Relaxed structures from a DFT study of S on Al's site at the 1/2⟨110⟩ 60° dislocation in Al (Fm-3m)

They can include metastable forms and reference structures, such as a clean host or a free molecule. Learned potentials proposed many of the starting structures, and made any amorphous part.

The defect in the dipole's cell (Al629S), relaxed in PBEsol with the first 420 atoms held:
630
Lattice="43.3893 0 -0.7098 1.2841 27.7781 0.7352 0 0 8.5178" pbc="T T T"
Al 25.912 0.876 -0.267
Al 20.826 1.059 -0.305
Al 42.283 10.453 -0.291
Al 39.009 12.646 -0.262
Al 30.989 0.85 -0.162
Al 27.617 3.15 -0.191
Al 22.583 3.271 -0.233
Al 24.313 5.518 -0.17
Al 40.767 8.048 -0.192
Al 37.442 10.248 -0.186
Al 36.067 0.99 -0.058
Al 32.639 3.179 -0.118
Al 37.671 3.33 -0.068
Al 29.294 5.449 -0.14
Al 34.268 5.519 -0.109
Al 39.254 5.678 -0.104
Al 35.867 7.873 -0.133
Al 41.154 1.187 -0.003
Al 42.734 3.523 -0.03
Al 2.209 8.272 0.344
Al 3.698 10.674 0.251
Al 0.896 5.864 0.652
Al 35.736 26.431 0.666
Al 2.873 1.386 0.794
Al 4.491 3.717 0.83
Al 39.265 24.295 0.781
Al 44.328 24.488 0.819
Al 40.845 26.63 0.753
Al 41.233 19.77 0.943
Al 42.745 22.14 0.854
Al 8.019 1.49 0.991
Al 42.991 15.171 1.014
Al 39.718 17.365 1.043
Al 23.372 0.953 1.127
Al 18.273 1.177 1.109
Al 13.153 1.408 1.09
Al 9.747 3.768 1.118
Al 6.125 5.994 1.135
Al 41.42 12.756 1.096
Al 28.449 0.841 1.194
Al 25.104 3.194 1.203
Al 20.053 3.373 1.179
Al 14.944 3.61 1.175
Al 21.814 5.596 1.242
Al 43.195 8.152 1.166
Al 39.868 10.345 1.187
Al 33.527 0.907 1.316
Al 30.129 3.143 1.265
Al 35.153 3.246 1.332
Al 31.78 5.468 1.298
Al 36.758 5.592 1.316
Al 16.768 5.804 1.251
Al 41.759 5.77 1.322
Al 11.492 6.012 1.274
Al 18.676 8.045 1.302
Al 38.322 7.954 1.264
Al 13.914 8.303 1.338
Al 38.609 1.086 1.392
Al 40.196 3.424 1.367
Al 9.278 8.399 1.398
Al 15.6 10.571 1.396
Al 10.841 10.766 1.463
Al 12.485 13.056 1.479
Al 14.131 15.335 1.505
Al 9.285 15.421 1.545
Al 15.8 17.611 1.541
Al 2.543 26.828 1.519
Al 4.59 8.361 1.597
Al 6.091 10.733 1.584
Al 7.673 13.087 1.55
Al 4.438 15.35 1.617
Al 1.169 17.57 1.647
Al 6.042 17.709 1.586
Al 10.927 17.733 1.557
Al 2.744 19.945 1.594
Al 12.593 20.028 1.586
Al 7.667 20.05 1.58
Al 4.342 22.299 1.57
Al 14.298 22.302 1.631
Al 9.317 22.37 1.6
Al 5.97 24.639 1.578
Al 7.621 26.969 1.622
Al 2.851 12.971 1.67
Al 16.026 24.549 1.694
Al 10.992 24.67 1.651
Al 12.698 26.944 1.728
Al 1.298 10.569 1.763
Al 17.784 26.762 1.766
Al 1.9 3.621 2.147
Al 38.295 26.529 2.14
Al 0.314 1.288 2.159
Al 3.465 5.945 2.217
Al 36.709 24.197 2.152
Al 41.802 24.394 2.223
Al 43.389 26.731 2.198
Al 5.437 1.463 2.298
Al 43.678 19.864 2.326
Al 40.24 22.048 2.268
Al 7.12 3.751 2.441
Al 43.83 12.869 2.449
Al 42.132 17.473 2.403
Al 38.805 19.665 2.425
Al 20.826 1.059 2.534
Al 15.714 1.298 2.523
Al 10.59 1.477 2.476
Al 42.283 10.453 2.548
Al 40.58 15.061 2.495
Al 25.912 0.876 2.572
Al 27.617 3.15 2.649
Al 22.583 3.271 2.606
Al 17.508 3.488 2.596
Al 12.357 3.721 2.583
Al 40.767 8.048 2.648
Al 39.009 12.646 2.577
Al 30.989 0.85 2.677
Al 32.639 3.179 2.722
Al 29.294 5.449 2.7
Al 24.312 5.518 2.669
Al 34.268 5.519 2.73
Al 19.304 5.694 2.663
Al 39.254 5.678 2.736
Al 14.176 5.92 2.684
Al 8.78 6.023 2.666
Al 35.867 7.873 2.706
Al 16.274 8.166 2.736
Al 37.442 10.248 2.653
Al 36.067 0.99 2.781
Al 41.154 1.187 2.837
Al 37.671 3.33 2.771
Al 42.734 3.523 2.809
Al 11.592 8.408 2.785
Al 17.988 10.436 2.791
Al 13.221 10.698 2.846
Al 6.946 8.365 2.88
Al 8.466 10.761 2.934
Al 14.886 12.964 2.875
Al 10.078 13.096 2.929
Al 11.711 15.399 2.942
Al 5.264 13.044 3.023
Al 6.861 15.402 2.995
Al 3.602 17.651 3.031
Al 8.484 17.739 2.988
Al 13.367 17.689 2.969
Al 5.204 20.01 3.003
Al 15.051 19.967 3.008
Al 10.131 20.057 3.002
Al 1.852 22.226 2.984
Al 6.83 22.35 3.002
Al 11.806 22.353 3.037
Al 3.457 24.572 2.968
Al 8.481 24.676 3.034
Al 5.082 26.911 2.983
Al 3.698 10.674 3.091
Al 2.017 15.271 3.087
Al 16.796 22.224 3.058
Al 18.557 24.448 3.121
Al 13.506 24.626 3.097
Al 10.161 26.978 3.105
Al 2.209 8.272 3.184
Al 20.337 26.644 3.191
Al 15.237 26.868 3.173
Al 0.896 5.864 3.491
Al 35.736 26.431 3.505
Al 2.873 1.386 3.633
Al 39.265 24.295 3.62
Al 40.845 26.63 3.592
Al 4.491 3.717 3.669
Al 42.745 22.14 3.694
Al 44.328 24.488 3.658
Al 8.019 1.49 3.83
Al 41.233 19.77 3.782
Al 18.273 1.177 3.948
Al 13.153 1.408 3.929
Al 41.42 12.756 3.935
Al 42.991 15.171 3.853
Al 39.718 17.365 3.882
Al 28.449 0.841 4.033
Al 23.372 0.953 3.966
Al 25.104 3.194 4.042
Al 20.053 3.373 4.018
Al 14.944 3.61 4.014
Al 9.747 3.768 3.958
Al 6.125 5.994 3.974
Al 43.195 8.152 4.005
Al 39.868 10.345 4.027
Al 30.129 3.143 4.105
Al 31.78 5.468 4.137
Al 21.814 5.596 4.082
Al 16.768 5.804 4.09
Al 11.492 6.012 4.114
Al 18.676 8.045 4.142
Al 38.322 7.954 4.104
Al 33.527 0.907 4.155
Al 38.609 1.086 4.231
Al 35.153 3.246 4.171
Al 40.196 3.424 4.206
Al 36.758 5.592 4.155
Al 41.759 5.77 4.161
Al 13.914 8.303 4.177
Al 9.278 8.399 4.238
Al 15.6 10.571 4.235
Al 10.841 10.766 4.302
Al 12.485 13.056 4.318
Al 14.131 15.335 4.344
Al 4.59 8.361 4.436
Al 6.091 10.733 4.423
Al 7.673 13.087 4.389
Al 9.285 15.421 4.384
Al 15.8 17.611 4.38
Al 6.042 17.709 4.425
Al 10.927 17.733 4.397
Al 2.744 19.945 4.433
Al 12.593 20.028 4.425
Al 7.667 20.05 4.419
Al 4.342 22.299 4.409
Al 9.317 22.37 4.44
Al 5.97 24.639 4.417
Al 2.543 26.828 4.358
Al 2.851 12.971 4.509
Al 4.438 15.35 4.456
Al 1.169 17.57 4.487
Al 14.298 22.302 4.47
Al 16.026 24.549 4.533
Al 10.992 24.67 4.49
Al 7.621 26.969 4.461
Al 1.298 10.569 4.602
Al 17.784 26.762 4.605
Al 12.698 26.944 4.567
Al 0.314 1.288 4.998
Al 1.9 3.621 4.986
Al 36.709 24.197 4.991
Al 38.295 26.529 4.98
Al 43.389 26.731 5.037
Al 5.437 1.463 5.137
Al 3.465 5.945 5.056
Al 40.24 22.048 5.107
Al 41.802 24.394 5.062
Al 42.132 17.473 5.243
Al 43.678 19.864 5.165
Al 10.59 1.477 5.316
Al 7.12 3.751 5.281
Al 43.83 12.869 5.289
Al 40.58 15.061 5.334
Al 38.805 19.665 5.265
Al 25.912 0.876 5.411
Al 20.826 1.059 5.374
Al 15.714 1.298 5.362
Al 22.583 3.271 5.445
Al 17.508 3.488 5.436
Al 12.357 3.721 5.422
Al 42.283 10.453 5.387
Al 39.009 12.646 5.417
Al 30.989 0.85 5.516
Al 27.617 3.15 5.488
Al 29.294 5.449 5.539
Al 24.312 5.518 5.508
Al 19.304 5.694 5.502
Al 14.176 5.92 5.523
Al 8.78 6.023 5.506
Al 35.867 7.873 5.545
Al 40.767 8.048 5.487
Al 37.442 10.248 5.493
Al 36.067 0.99 5.62
Al 32.639 3.179 5.561
Al 37.671 3.33 5.61
Al 42.734 3.523 5.648
Al 34.268 5.519 5.57
Al 39.254 5.678 5.575
Al 16.274 8.166 5.576
Al 11.592 8.408 5.624
Al 17.988 10.436 5.63
Al 41.154 1.187 5.676
Al 6.946 8.365 5.72
Al 13.221 10.698 5.685
Al 14.886 12.964 5.714
Al 8.466 10.761 5.773
Al 10.078 13.096 5.768
Al 6.861 15.402 5.835
Al 11.711 15.399 5.781
Al 8.484 17.739 5.827
Al 13.367 17.689 5.809
Al 5.204 20.01 5.842
Al 15.051 19.967 5.847
Al 10.131 20.057 5.841
Al 1.852 22.226 5.823
Al 6.83 22.35 5.841
Al 3.457 24.572 5.807
Al 5.082 26.911 5.823
Al 3.698 10.674 5.93
Al 5.264 13.044 5.863
Al 2.017 15.271 5.926
Al 3.602 17.651 5.871
Al 16.796 22.224 5.897
Al 11.806 22.353 5.877
Al 13.506 24.626 5.936
Al 8.481 24.676 5.873
Al 10.161 26.978 5.945
Al 2.209 8.272 6.023
Al 18.557 24.448 5.96
Al 20.337 26.644 6.031
Al 15.237 26.868 6.012
Al 0.896 5.864 6.33
Al 35.736 26.431 6.344
Al 40.845 26.63 6.432
Al 2.873 1.386 6.472
Al 4.491 3.717 6.508
Al 42.745 22.14 6.533
Al 39.265 24.295 6.459
Al 44.328 24.488 6.497
Al 41.233 19.77 6.622
Al 8.019 1.49 6.669
Al 42.991 15.171 6.692
Al 39.718 17.365 6.722
Al 23.372 0.953 6.806
Al 18.273 1.177 6.787
Al 13.153 1.408 6.769
Al 9.747 3.768 6.797
Al 6.125 5.994 6.814
Al 43.195 8.152 6.845
Al 41.42 12.756 6.775
Al 28.449 0.841 6.873
Al 30.129 3.143 6.944
Al 25.104 3.194 6.882
Al 20.053 3.373 6.858
Al 14.944 3.61 6.853
Al 21.814 5.596 6.921
Al 16.768 5.804 6.929
Al 38.322 7.954 6.943
Al 39.868 10.345 6.866
Al 33.527 0.907 6.995
Al 35.153 3.246 7.01
Al 40.196 3.424 7.046
Al 31.78 5.468 6.976
Al 36.758 5.592 6.995
Al 41.759 5.77 7
Al 11.493 6.012 6.953
Al 18.676 8.045 6.981
Al 13.914 8.303 7.016
Al 38.609 1.086 7.071
Al 9.278 8.399 7.077
Al 15.6 10.571 7.074
Al 10.841 10.766 7.142
Al 7.673 13.087 7.228
Al 12.485 13.056 7.157
Al 14.131 15.335 7.183
Al 9.285 15.421 7.223
Al 15.8 17.611 7.219
Al 10.927 17.733 7.236
Al 4.342 22.299 7.248
Al 2.543 26.828 7.197
Al 4.59 8.361 7.275
Al 6.091 10.733 7.262
Al 2.851 12.971 7.348
Al 4.438 15.35 7.295
Al 1.169 17.57 7.326
Al 6.042 17.709 7.265
Al 2.744 19.945 7.273
Al 12.593 20.028 7.264
Al 7.667 20.05 7.258
Al 14.298 22.302 7.31
Al 9.317 22.37 7.279
Al 5.97 24.639 7.256
Al 10.992 24.67 7.33
Al 7.621 26.969 7.301
Al 1.298 10.569 7.442
Al 16.026 24.549 7.372
Al 17.784 26.762 7.445
Al 12.698 26.944 7.406
Al 0.314 1.288 7.838
Al 1.9 3.621 7.826
Al 36.709 24.197 7.831
Al 38.295 26.529 7.819
Al 3.465 5.945 7.895
Al 40.24 22.048 7.947
Al 41.802 24.394 7.901
Al 43.389 26.731 7.876
Al 5.437 1.463 7.977
Al 43.678 19.864 8.005
Al 7.12 3.751 8.12
Al 43.83 12.869 8.128
Al 42.132 17.473 8.082
Al 38.805 19.665 8.104
Al 15.714 1.298 8.202
Al 10.59 1.477 8.155
Al 40.58 15.061 8.174
Al 17.508 3.488 8.275
Al 12.357 3.721 8.262
Al 19.304 5.694 8.341
Al 8.78 6.023 8.345
Al 14.176 5.92 8.362
Al 16.274 8.166 8.415
Al 11.592 8.408 8.464
Al 17.988 10.436 8.47
Al 13.221 10.698 8.524
Al 6.946 8.365 8.559
Al 8.466 10.761 8.613
Al 14.886 12.964 8.553
Al 10.078 13.096 8.607
Al 11.711 15.399 8.621
Al 13.367 17.689 8.648
Al 3.457 24.572 8.647
Al 5.264 13.044 8.702
Al 6.861 15.402 8.674
Al 3.602 17.651 8.71
Al 8.484 17.739 8.667
Al 5.204 20.01 8.681
Al 15.051 19.967 8.687
Al 10.131 20.057 8.68
Al 1.852 22.226 8.663
Al 16.796 22.224 8.737
Al 6.83 22.35 8.681
Al 11.806 22.353 8.716
Al 8.481 24.676 8.713
Al 5.082 26.911 8.662
Al 2.017 15.271 8.766
Al 18.557 24.448 8.8
Al 13.506 24.626 8.776
Al 10.161 26.978 8.784
Al 20.337 26.644 8.87
Al 15.237 26.868 8.852
Al 34.173 12.467 -0.155
Al 26.017 7.788 -0.127
Al 30.944 7.768 -0.12
Al 21.109 7.94 -0.125
Al 27.686 10.071 -0.098
Al 32.577 10.104 -0.126
Al 22.811 10.209 -0.081
Al 29.331 12.377 -0.086
Al 30.915 14.743 -0.089
Al 24.476 12.463 -0.046
Al 29.33 19.395 0.071
Al 24.702 19.53 0.13
Al 27.11 21.852 0.196
Al 32.49 21.827 0.328
Al 28.873 24.058 0.349
Al 23.663 24.217 0.292
Al 25.457 26.418 0.373
Al 30.595 26.331 0.472
Al 34.119 24.098 0.631
Al 37.711 21.953 0.807
Al 38.171 14.95 1.143
Al 36.401 19.544 1.121
Al 36.596 12.544 1.214
Al 34.908 17.141 1.213
Al 26.805 5.466 1.263
Al 28.481 7.759 1.297
Al 33.407 7.807 1.297
Al 23.559 7.854 1.291
Al 25.246 10.121 1.33
Al 30.133 10.073 1.31
Al 35.012 10.166 1.269
Al 31.754 12.413 1.303
Al 33.349 14.771 1.274
Al 30.094 17.055 1.348
Al 20.394 10.319 1.353
Al 26.908 12.404 1.355
Al 22.074 12.594 1.393
Al 17.278 12.837 1.432
Al 28.541 14.713 1.384
Al 23.759 14.874 1.415
Al 31.665 19.454 1.422
Al 18.942 15.108 1.464
Al 25.365 17.175 1.521
Al 20.622 17.385 1.506
Al 27.024 19.483 1.551
Al 22.336 19.657 1.569
Al 17.5 19.881 1.586
Al 29.821 21.785 1.633
Al 24.44 21.909 1.621
Al 19.306 22.128 1.638
Al 26.25 24.113 1.726
Al 21.102 24.335 1.704
Al 28.022 26.345 1.828
Al 22.895 26.527 1.778
Al 31.485 24.065 1.856
Al 33.17 26.353 2.002
Al 35.139 21.87 2.086
Al 37.311 17.248 2.541
Al 35.761 14.846 2.632
Al 26.017 7.789 2.714
Al 30.946 7.766 2.719
Al 21.109 7.942 2.712
Al 27.687 10.079 2.741
Al 32.573 10.106 2.713
Al 29.33 12.392 2.75
Al 34.177 12.467 2.685
Al 30.953 14.721 2.749
Al 32.5 17.083 2.708
Al 34.014 19.452 2.712
Al 22.813 10.215 2.757
Al 24.488 12.494 2.789
Al 19.672 12.707 2.831
Al 26.139 14.781 2.813
Al 21.337 14.979 2.859
Al 16.544 15.235 2.905
Al 27.776 17.058 2.865
Al 22.99 17.259 2.915
Al 18.217 17.506 2.945
Al 29.336 19.409 2.911
Al 24.688 19.541 2.987
Al 19.93 19.777 2.999
Al 27.119 21.828 3.043
Al 21.841 22.023 3.051
Al 23.662 24.219 3.127
Al 32.478 21.824 3.163
Al 28.868 24.054 3.187
Al 25.456 26.419 3.213
Al 30.593 26.328 3.31
Al 34.119 24.098 3.473
Al 37.713 21.954 3.647
Al 38.171 14.95 3.982
Al 36.401 19.546 3.959
Al 26.805 5.464 4.1
Al 28.481 7.758 4.136
Al 33.407 7.806 4.136
Al 23.558 7.853 4.131
Al 30.132 10.069 4.149
Al 35.009 10.167 4.108
Al 31.752 12.411 4.143
Al 36.596 12.547 4.054
Al 33.354 14.778 4.117
Al 34.907 17.144 4.052
Al 25.244 10.132 4.168
Al 20.393 10.315 4.191
Al 26.902 12.418 4.192
Al 22.077 12.589 4.231
Al 28.549 14.706 4.2
Al 30.16 17.052 4.206
Al 17.281 12.839 4.272
Al 23.734 14.862 4.258
Al 18.944 15.11 4.305
Al 25.388 17.143 4.297
Al 20.606 17.385 4.346
Al 31.662 19.457 4.269
Al 27.024 19.428 4.378
Al 22.327 19.669 4.409
Al 17.501 19.879 4.426
Al 29.82 21.788 4.48
Al 24.426 21.921 4.464
Al 19.305 22.127 4.478
Al 21.1 24.335 4.544
Al 26.251 24.115 4.564
Al 22.895 26.525 4.616
Al 31.485 24.063 4.696
Al 28.024 26.346 4.668
Al 33.172 26.353 4.842
Al 35.143 21.87 4.927
Al 37.31 17.248 5.378
Al 34.177 12.467 5.523
Al 35.761 14.847 5.475
Al 26.016 7.79 5.55
Al 30.944 7.766 5.559
Al 21.11 7.941 5.553
Al 27.686 10.079 5.578
Al 32.573 10.107 5.555
Al 22.812 10.21 5.597
Al 29.33 12.386 5.591
Al 24.484 12.489 5.633
Al 30.958 14.72 5.591
Al 26.134 14.768 5.647
Al 27.783 17.038 5.647
Al 32.506 17.083 5.57
Al 34.017 19.452 5.551
Al 19.674 12.705 5.669
Al 21.336 14.979 5.705
Al 16.543 15.234 5.746
Al 22.978 17.26 5.727
Al 18.217 17.506 5.788
Al 29.33 19.405 5.767
Al 24.698 19.544 5.812
Al 19.928 19.776 5.84
Al 27.105 21.815 5.879
Al 21.842 22.023 5.893
Al 32.479 21.824 6.005
Al 28.86 24.048 6.029
Al 23.66 24.219 5.971
Al 25.456 26.42 6.05
Al 30.591 26.327 6.15
Al 34.119 24.099 6.311
Al 37.713 21.953 6.487
Al 38.171 14.949 6.821
Al 36.4 19.544 6.798
Al 26.805 5.466 6.94
Al 35.012 10.166 6.948
Al 36.596 12.546 6.894
Al 34.91 17.14 6.893
Al 28.481 7.759 6.975
Al 33.408 7.808 6.976
Al 23.558 7.852 6.97
Al 25.244 10.122 7.004
Al 30.133 10.074 6.989
Al 20.393 10.318 7.032
Al 26.905 12.398 7.03
Al 31.756 12.412 6.983
Al 28.55 14.693 7.014
Al 33.351 14.769 6.96
Al 22.072 12.59 7.068
Al 17.279 12.837 7.111
Al 23.747 14.867 7.103
Al 18.943 15.11 7.147
Al 25.339 17.15 7.06
Al 30.108 17.058 7.067
Al 31.667 19.455 7.11
Al 20.621 17.386 7.193
Al 27.034 19.438 7.216
Al 22.336 19.658 7.247
Al 17.5 19.882 7.266
Al 29.82 21.784 7.319
Al 24.436 21.911 7.303
Al 19.307 22.127 7.318
Al 26.245 24.117 7.4
Al 21.101 24.335 7.384
Al 31.488 24.064 7.535
Al 28.022 26.343 7.507
Al 22.894 26.527 7.457
Al 33.172 26.354 7.68
Al 35.145 21.873 7.765
Al 37.312 17.248 8.217
Al 35.765 14.844 8.312
Al 32.514 17.081 8.398
Al 34.023 19.458 8.388
Al 19.674 12.711 8.51
Al 26.134 14.686 8.487
Al 21.354 14.987 8.544
S 27.24 16.896 8.502
Al 16.539 15.234 8.585
Al 23.035 17.252 8.583
Al 18.216 17.506 8.627
Al 19.936 19.776 8.68
Al 21.842 22.019 8.731
